DFT results

| Crystal | System | Method | Remark | Principal ⁶⁹Ga hyperfine value (smallest in size) [MHz] | Principal ⁶⁹Ga hyperfine value (middle in size) [MHz] | Principal ⁶⁹Ga hyperfine value (largest in size) [MHz] |
|---|---|---|---|---|---|---|
| GaN | Fe-for-Ga substitution next to a N-site vacancy, charge 0, spin 2, about Cs symmetry, nucleus: Ga with 3 N at 1.94 Å, 3.08 Å from the atom with the most spin | HSE06 | the isotropic part lacks core polarization | 9.41 | 9.98 | 12.9 |